{"compound": "Nb3N", "space_group": "Pnma, No. 62", "method": "DFT-r2SCAN", "G-modulus [GPa]": 100, "modulus of elasticity [GPa]": 258}
{"compound": "TaSbO5", "space_group": "C2/c, No. 15", "method": "DFT-r2SCAN", "formation energy [eV/atom]": -2.26}
{"compound": "LaAgO3", "space_group": "R-3c, No. 167", "method": "r2SCAN+rVV10", "formation energy [eV/atom]": -1.93}
{"compound": "ordered Mg0.6Cd0.4Te", "space_group": "R3m, No. 160", "system": "neutral Cd-site vacancy, Cd-rich conditions", "method": "r2SCAN+rVV10", "formation energy [eV]": 2.95}
{"compound": "titanium(III) nitride", "system": "nonmagnetic calculation", "method": "DFT-r2SCAN", "volumetric mass density [g/cc]": 5.42, "cohesive energy [eV/atom]": 6.67, "density of states at the Fermi level [per eV per atom]": 0.407, "observed": "TiN (Fm-3m): cohesive energy 305 kcal/mol; TiN (face-centred cubic, Fm-3m): density 5.4 g/cm³ (298 K)"}
{"compound": "CuAlSnS4", "space_group": "Imma, No. 74", "method": "DFT-r2SCAN", "formation energy [eV/atom]": -0.77}
{"compound": "Na3AgSn2O6", "space_group": "C2/m", "method": "DFT-HSE06", "cell volume per atom [Å³ per atom]": 12.5}
{"compound": "Pr2Ni3P4", "space_group": "P-4m2, No. 115", "method": "DFT-r2SCAN", "cell volume per atom [Å³ per atom]": 16.3}